When GaNb4Te4Se4 (space group F-43m, No. 216) is calculated with r2SCAN+rVV10, the V/N is 25 Å^3/atom.

We ran DFT (r2SCAN) on YAg6Zn6 (space group Immm) and found that its distance between nearest zinc atoms is 2.55 Å, its distance between the nearest silver and zinc atoms is 2.68 Å, its distance between nearest silver atoms is 2.77 Å and its distance between the nearest yttrium and silver atoms is 3.13 Å.

When Zr2Co3Si5 (space group Ibam, No. 72) is calculated with DFT (r2SCAN), the distance between the nearest cobalt and silicon atoms is 2.16 Å and the distance between the nearest zirconium and silicon atoms is 2.71 Å.

When CdNbO3F (space group P21/m, No. 11) is calculated with r2SCAN shifted to the HSE06 gap, the zero-frequency electronic refractive index is 1.95, the high-frequency dielectric constant ε∞ is 3.79, the 589 nm refractive index is 1.99, the birefringence Δn at long wavelengths is 0.141, the birefringence at 589 nm is 0.150 and the Abbe number Vd is 33.

We ran DFT (r2SCAN) on RbGeB3O7 (space group Pna21, No. 33) and found that its modulus of the germanium nuclear quadrupole coupling e²Qq/h is 25.7 MHz and its highest zero-field quadrupole resonance frequency of the Ge nuclei is 4.01 MHz.

When Mn5Rh6In (space group Immm, No. 71) is calculated with DFT (r2SCAN), the Mn 3d partial density of states at the Fermi level per eV per Mn atom is 0.34, the Rh 4d partial density of states at the Fermi level per eV per Rh atom is 0.69, the In 5s partial density of states at the Fermi level per eV per In atom is 0.043 and the In 5p partial density of states at the Fermi level per eV per In atom is 0.24.

When potassium neodymium tetraphosphate (space group P21, No. 4) is calculated with DFT (r2SCAN), the hole effective mass along b is 3.2 m₀, the hole mass 6° off [10−1] is 6.7 m₀ and the hole mass 11° off [101] is 26 m₀.

We ran DFT (r2SCAN) on SrMnRuGe2 (space group I-4m2, No. 119) and found that its Mn 3d orbital occupancy per atom is 5.6, its normalized first moment of the occupied Mn 3d projected density of states about EF is -2.86 eV, its Ru 4d orbital occupancy per atom is 7.5, its normalized first moment of the occupied Ru 4d projected density of states about EF is -2.21 eV, its Ge 4s orbital occupancy per atom is 1.5 and its normalized first moment of the occupied Ge 4s projected density of states about EF is -8.85 eV.